crystal & symmetry & functional & formation energy from the elements [eV atom⁻¹] \\
\hline
Lu$_2$Pt$_2$In & P4/mbm & rMS-RPBEl & -1.08 \\